Simulation summary

[HSE06 hybrid DFT] orthorhombic PbGa2MgN4 in Pmm2: calculated minimum direct band gap = 1.058 eV